First-principles data

When a Zn atom (bonded to 5 O; 3.30 Å from the defect) at interstitial H (charge -1; as H on metal; nearest metals Zn at 1.7 Å, Zn at 1.7 Å, Zn at 1.7 Å, Zn at 3.3 Å and Zn at 3.4 Å) in amorphous oxide of In and Zn in the atomic ratio 1:5 is calculated with DFT (r2SCAN) (remark: not checked against measurements; a learned potential made the glass; usually not the lowest form at this charge; without the cell's charged background, about 0.2 eV higher per unit of positive charge; with the core hole its sign may differ), the Zn 1s binding energy shift without final-state effects, relative to the Zn average in the defect-free film is -0.09 eV and the initial-state contribution to the Zn 1s binding energy shift, referenced to the same atom with no defect present is 0.03 eV.
We ran r2SCAN on HSE06 geometries on an interstitial chromium atom paired with a substitutional tin dopant in silicon (Si) (charge +1, spin 5/2, about C2v symmetry, nucleus: Sn with 4 Si at 2.52 to 2.61 Å and 1 Cr at 2.84 Å, part of the defect, 2.84 Å from the atom with the most spin) and found that its local spin population from Voronoi analysis is 0.054 electrons.
When vacancy-compensated In-doped Pca2₁ ZrO<sub>2</sub>, In on 6.25% of cation sites and vacancies on 1.56% of O sites ((001) layer, -2% biaxial strain, one quasi-random Zr<sub>30</sub>In<sub>2</sub>O<sub>63</sub> structure, lowest polarization-inversion path found with no constraint on the path, 32 formula units) is calculated with DFT (r2SCAN) (remark: not checked against measurements), the transition-state energy for polarization switching, relative to the initial polar state is 29.1 meV per formula unit.
When H interstitial near the interface of SiO<sub>2</sub> and Si<sub>0.75</sub>Ge<sub>0.25</sub>(110) strained to Si (4.3 Å into the amorphous SiO2 from interface 1, bonded to 1 Si at charge +1, bonded to 1 Si at charge -1, Fermi level at the VBM of Si0.75Ge0.25, against H2 molecules) is calculated with DFT (r2SCAN) (remark: one site in one model; its rebonding leaves an atom further out short of a bond; not checked against measurements), the defect formation energy E<sub>f</sub> for q = +1 is 0.87 eV and the defect formation energy E<sub>f</sub> for q = -1 is 1.30 eV.
When a bilayer of WSiGeN4 (N-Si-N-W-N-Ge-N from the bottom) on WSiGeN4 (N-Ge-N-W-N-Si-N from the bottom) in AbBcBbA AcCbCcA stacking (sites lettered from the bottom, anions in capitals) is calculated with rev-vdW-DF2 (remark: not checked against measurements), the relative stacking energy, referenced to AbBcBbA BaAcAaB is 86.28 meV per unit cell and the vdW gap d<sub>vdW</sub> (atomic plane to atomic plane) is 3.488 Å.
When the band of the Hf-Cl stretch of Cl bonded to Hf (mixed with the Hf-O stretch of O bonded to Hf and three Zr; one mode per cell) at the reacting site after the step O-H* + O-HfCl3* → (O)2HfCl2* + HCl (earlier: HfCl4 binds at O-H and loses Cl as HCl) on ZrO<sub>2</sub>(-111) (monoclinic, hydroxylated, 4.5 bridging OH/nm²) (in-plane cell area of 1.3 nm²) is calculated with DFT (PBEsol) (remark: such values missed their lab check in r2SCAN+rVV10; the product may have lower forms; less sure, as it couples to atoms that were held), the ν̃_harm is 346 cm^-1.
We ran DFT (r2SCAN) on a vacancy of O next to a vacancy of Si in alpha-quartz SiO2 (P3221) (in its lowest form at each charge) (remark: the supercell may bias an open shell's anisotropy; depends on the cell's size; not checked against measurements) and found that its dΔE_f/dε for (001) in-plane biaxial strain (positive in tension), q = -1, ε<sub>F</sub> = 0 at the VBM is -72 meV/%, its dE_f/dε for uniaxial stress ∥ [100] (ε > 0 in tension, q = -1, E<sub>F</sub> = E<sub>VBM</sub>, min. over orientations) is -80 meV/% and its upper limit over orientations of the formation energy vs. tensile strain slope, uniaxial stress along [100], charge -1, Fermi energy at the valence band edge is 42 meV/%.
We ran r2SCAN+rVV10 on a C atom (bonded to 3 C, and to Mo of the surface) of intact adsorbed Ru(EtCp)2 on bare Mo(110) surface (θ = 0.89 nm⁻²) (remark: partly dissociated, with a bond stretched by over 18%) and found that its smallest bond length d(C–C) is 1.44 Å, its C-C bond length (max) is 1.50 Å, its C–Mo(surf) bond length is 2.66 Å and its vertical offset Δz from the highest non-H atom of the pre-adsorption surface is 2.4 Å.
When an O atom (bonded to 1 In and 2 Ga; 2.52 Å from the defect) at an O vacancy holding one H (charge +1; as H on metal; the missing O was bonded to 3 Ga; nearest metals Ga at 1.7 Å, Ga at 2.0 Å, Ga at 2.3 Å, Ga at 3.3 Å and In at 3.5 Å) in amorphous oxide of In and Ga in the atomic ratio 1:1 is calculated with DFT (r2SCAN) (remark: not checked against measurements; a learned potential made the glass; without the cell's charged background, about 0.2 eV higher per unit of positive charge; with the core hole its sign may differ), the O 1s binding energy shift without final-state effects, relative to the O average in the defect-free film is 0.30 eV and the initial-state contribution to the O 1s binding energy shift, referenced to the same atom with no defect present is -0.20 eV.
We ran optB88-vdW//rev-vdW-DF2 on atomic H adsorbed on Al-terminated RuAl(100) precovered with 1.9 dmbd per nm² (1.61 nm² cell, dmbd: 2,3-dimethylbutadiene) (remark: the same calculation in rev-vdW-DF2 missed its lab check on clean surfaces; the clean surface's cell may differ in width) and found that its change in adsorption energy relative to the clean surface (positive = weaker binding) is 0.01 eV.
When an O atom (bonded to 1 Ga and 3 Zn at 1.83 to 2.07 Å) in amorphous oxide of Ga and Zn in the atomic ratio 1:5 (pristine, quenched model 3) is calculated with r2SCAN with semicore states (remark: such values missed their lab check; a learned potential made the glass), the ¹⁷O NMR quadrupolar coupling parameter C_Q is -2.76 MHz.
When an added W atom (bonded to 6 O at 1.78 to 2.28 Å; 6.7 Å into the amorphous InGaZnO4 from the interface) at W on Ga's site with added H (charge +4; 6.7 Å into the amorphous InGaZnO4 from the interface) in a stack of amorphous Al<sub>2</sub>O<sub>3</sub>/amorphous InGaZnO<sub>4</sub> heterostructure is calculated with r2SCAN ΔSCF on HSE06 geometries (remark: atoms' shifts narrowly missed their lab check; one small model of the interface; includes a wider rearrangement of the stack; a final state kept from drawing electrons into an empty level), the W 4f7/2 peak position (binding energy, amorphous InGaZnO<sub>4</sub> VBM at zero, calibrated to one experimental peak) is 33.83 eV.
We ran harmonic transition-state theory on optB88-vdW//rev-vdW-DF2 on Si<sub>3</sub>H<sub>8</sub>(ads) → SiH<sub>3</sub>SiH<sub>2</sub>SiH<sub>2</sub>(ads) + H(ads) on Si-terminated tetragonal WSi<sub>2</sub>(112), N(CH<sub>3</sub>)<sub>2</sub>-precovered at 4.0 nm⁻² (in-plane cell area 1.24 nm²) (remark: the same calculation in rev-vdW-DF2 missed its lab check on clean surfaces' barriers) and found that its base-10 logarithm of the forward reaction rate constant in s⁻¹ at 200 °C is 3.6, its base-10 logarithm of the forward reaction rate constant in s⁻¹ at 300 °C is 5.0, its base-10 logarithm of the forward reaction rate constant in s⁻¹ at 400 °C is 6.0, its log10 of the reverse reaction rate per site in s⁻¹ at unit coverages and 300 °C is 1.3 and its log10 of the reactive uptake coefficient at 300 °C, excluding site blocking by the layer is -6.7.
We ran RPBE//rev-vdW-DF2 on the reaction N2H4* → NH2NH* + H* on Rh(111) precovered with 11.9 F per nm² (1.01 nm² cell) (remark: a lower path, on which other bonds change too, may exist; any barrier to entering the layer is left out) and found that its transition-state energy relative to the gas-phase reactant is 0.62 eV.
We ran r2SCAN+rVV10//rev-vdW-DF2 on CH<sub>3</sub>OH* → CH<sub>2</sub>OH* + H*, Ru(10-15), 2.4 Me-amd nm⁻² precoverage (1.69 nm² cell, Me-amd: N,N'-dimethylacetamidinate) (remark: the same calculation in rev-vdW-DF2 missed its lab check on clean surfaces' barriers) and found that its forward barrier E<sub>a</sub>,fwd, referenced to the adsorbed reactant is 0.59 eV and its reverse barrier referenced to the products adsorbed separately is 0.87 eV.
When an O vacancy near the a-SiO<sub>2</sub>/monolayer-MoS<sub>2</sub> interface (4.5 Å into the amorphous SiO2 from interface 1, total charge 0, reaction: Si-Si + H2O → Si-OH + H-Si) is calculated with r2SCAN+rVV10 (remark: one path at one site in one model; may include a change elsewhere in the stack; the products have a lower arrangement; not checked against measurements), the relative energy of the final state (zero: separated neutral site and H<sub>2</sub>O gas molecule) is -1.30 eV.